Compound	System	Theory	Remark	Result
interstitial O near a-SiO2 on a-InGaZnO4, model 2	in a-InGaZnO4, 4.0 Å from interface 2, bonded to 2 In + 1 Zn for q = +1 and 2 In + 1 Zn for q = -2	HSE06	one site in one model; a metastable level; the glass itself may hold the carrier; the defect moves or rebonds away from this site; not converged with the cell's size; its depth differs with its charge; this method missed its lab check	E(0/-1) − EV, with EV of amorphous InGaZnO4 2.26 eV; depth of the (0/-1) defect level below the conduction band edge of amorphous InGaZnO4 0.36 eV; E(0/-1) − EV, with EV of amorphous SiO2 3.00 eV; depth of the (0/-1) defect level below the conduction band edge of amorphous SiO2 4.47 eV
O vacancy with added H near the amorphous HfO2/amorphous InGaZnO4 interface	at a depth of 6.3 Å in amorphous InGaZnO4 from interface 1	HISS	one site in one model; the glass itself may hold the carrier; the passivant doesn't stay bonded at the defect; includes a wider rearrangement of the stack; its depth differs with its charge; the same calculation in HSE06 missed its lab check	E(+3/+1) − EV, with EV of amorphous InGaZnO4 2.87 eV
interstitial N atom in the vicinity of the a-Al2O3/a-InGaZnO4 interface	1.1 Å into the amorphous InGaZnO4 from interface 1, bonded to 1 Ga + 2 O at charge +3, bonded to 1 Al + 1 Ga + 1 O + 1 Zn at charge -1	r2SCAN	one site in one model; the glass itself may hold the carrier; a lower electronic state wasn't relaxed; the same calculation in HSE06 missed its lab check	E(+1/0) − EV, with EV of amorphous InGaZnO4 1.42 eV